First-principles data

model SiOCH: methylated a-SiO2, 2.8 Si-CH3 nm⁻², 1.4 OH nm⁻², reaction [C4H9O3P]H* + Ru(EtCp)(dmpd) → [C4H9O3P]Ru(EtCp)* + Hdmpd (Ru(EtCp)(dmpd) = (2,4-dimethylpentadienyl)(ethylcyclopentadienyl)ruthenium) at a full inhibitor layer of butylphosphonic acid (bound by BuPO3H2 + OH* → PC4H10O3* + H2O; 0.7 per nm²), 10 Pa gas pressure, 1.45 nm² cell | transition-state theory on HSE06-D3(BJ)//r2SCAN+rVV10 (remark: not checked against measurements; from a constrained structure, not a true saddle; one patch of a glass that a learned potential made; the slab may have a lower form; the top may be a constrained point on the way into the layer; with estimated vibrations) | Arrhenius activation energy at 250 °C, relative to the adsorbed state: 1.77 eV | log10[k(250 °C)/s⁻¹] for the adsorbed precursor state reacting: -3.4 | log10 k_r (reverse reaction, k_r in s⁻¹) at 250 °C: 3.9 | base-10 logarithm of the reactive sticking coefficient, 250 °C: -14.0